DFT results

With PET-MAD-S 1.6 (machine-learned potential), we obtain for In2LaPt [Cmcm] a formation energy of -0.9 eV/atom.